Simulation summary

Calculations on a surface O atom (bonded to Hf, and to N of the adsorbate; 0.8 Å above the adsorbate-free surface's top heavy atom) beside reacted NF3 (split into FN (on O) and 2 × F (on Hf)) on (-111)-oriented monoclinic HfO2 after surface hydroxylation (2.3 × 10¹⁴ terminal and 2.3 × 10¹⁴ bridging OH groups/cm²) (adsorbed at a surface density of 0.76 × 10¹⁴ per cm²) with r2SCAN+rVV10 (remark: other products may be lower) yield a bond length O-Hf of 2.56 Å and a bond length O-N (to the adsorbate) of 1.15 Å.
With r2SCAN+rVV10, we obtain for an O atom (in C2H8HfInO3; bonded to Hf and In; accepting an H bond from O) of the adsorbed product of the step Hf-O-H* + InMe3 → Hf-O-InMe2* + CH4 (earlier: HfCl4 binds at O-H and loses Cl as HCl, then H2O replaces the grafted group's Cl with OH, releasing HCl (three times)) on α-cristobalite SiO2(101) with 4.9 single silanols per nm² (coverage 0.61 per nm²) (remark: the product may have lower forms) a bond length O-Hf of 1.94 Å, a bond length O-In of 2.14 Å, a hydrogen-bond length from H to its acceptor (accepted from O) of 1.65 Å and a height above the adsorbate-free surface's top heavy atom of 1.3 Å.